Simulation summary

4H SiC(11-20)/ZnSiN2(010) (Pna21) junction by r2SCAN+rVV10 with HSE06 band edges => valence band offset ΔE_v (positive if lower in the substrate) 1.63 eV, conduction band offset ΔE_c (positive if lower in the substrate) -0.108 eV
WS2(0001) (P63/mmc) grown on Ga2O3(0001) (R-3c) by r2SCAN+rVV10 => ideal work of separation (W_sep) 0.439 J m-2, shortest film–substrate distance 2.64 Å, interface dipole potential -0.549 eV
SrO(100) (Fm-3m)/La2SiO5(100) (P21/c) junction by r2SCAN+rVV10 with HSE06 band edges => valence band offset ΔE_v (positive if lower in the substrate) 1.20 eV, conduction band offset ΔE_c (positive if lower in the substrate) -0.266 eV
SiO2(10-10) (P3221)/AlGaN2(100) (Pmc21) [wurtzite (11-20)] junction by r2SCAN+rVV10 with HSE06 band edges => valence band offset ΔE_v (positive if lower in the substrate) -2.66 eV, conduction band offset ΔE_c (positive if lower in the substrate) 0.818 eV
Fm-3m BaTe(100) on F-43m CdTe(110) by r2SCAN+rVV10 with HSE06 band edges => valence band offset ΔE_v (positive if lower in the substrate) -0.233 eV, conduction band offset ΔE_c (positive if lower in the substrate) 0.520 eV
InAs(001)–ErAs interface by DFT (r2SCAN) => specific interface energy γ_i 1.12 J m-2
HfNF (P21/c, #14) by DFT (r2SCAN) => density ρ 9.49 g/cc, decomposition energy ΔE_d (compound minus competing phases) -53 meV atom⁻¹, atomisation energy per atom 6.89 eV/atom
Ti6O(0001) (P-31c) contact to Li3Sb(110) (Fm-3m), lattice match 2 by r2SCAN+rVV10 with HSE06 band edges (remark: this method failed a lab check: a barrier's change between two metals on one substrate) => n-type Schottky barrier 0.0889 eV, p-type Schottky barrier 0.939 eV
Al3Nb2Hf3N (P63/mcm, #193) by DFT-PBEsol => theoretical bandgap energy 0.00 eV
P63/mmc NiSb(10-10) on I41/a CaWO4(001) by r2SCAN+rVV10 (remark: this method failed a lab check: work of separation) => ideal work of separation (W_sep) 0.286 J m-2
Fm-3m Pt(100) on Fm-3m LiI(100) by r2SCAN+rVV10 => shortest film–substrate distance 2.56 Å, interface dipole potential 1.95 eV
Ta2BiY3O12 (P2/c, #13) by DFT-PBEsol => density ρ 7.67 g/cc, decomposition energy ΔE_d (compound minus competing phases) 5 meV atom⁻¹
Co6Fe2H (Fm-3m, #225) by DFT (r2SCAN) => G 78 GPa, Young's modulus of elasticity 206 GPa
R-3m CdCl2(0001) on R-3 SbI3(0001) by r2SCAN+rVV10 with HSE06 band edges => valence band offset ΔE_v (positive if lower in the substrate) -2.59 eV, conduction band offset ΔE_c (positive if lower in the substrate) 0.0845 eV
AlP(110) (F-43m) grown on CaMg2As2(0001) (P-3m1) by r2SCAN+rVV10 => ideal work of separation (W_sep) 0.903 J m-2, shortest film–substrate distance 2.45 Å, interface dipole potential 1.62 eV
Ho4Pt9Al24 (P-1) by DFT (r2SCAN) => density ρ 8.16 g/cc, decomposition energy ΔE_d (compound minus competing phases) -71 meV atom⁻¹, N(E_F) 0.19 per eV per atom